Calculated properties

[DFT-r2SCAN] orthorhombic MgCoGa2(010) surface [No. 62], treated as non-magnetic: work function φ = 3.95 eV